Simulation summary

Crystal & Case & Theory & Remark & Arithmetic mean of the O-Ti ICOHP over added O atoms bonded to 5 Ti [eV] & Mean ICOBI per O–Ti bond, added O with 5 Ti neighbors \\
\hline
initially bare TiN(100) after substitution of 1.4 N per nm², each by 2 O & surface area of 0.71 nm² per cell & r2SCAN+rVV10 & a rebuilt layer, which a real surface needn't reach; from a provisional projection & -2.40 & 0.32 \\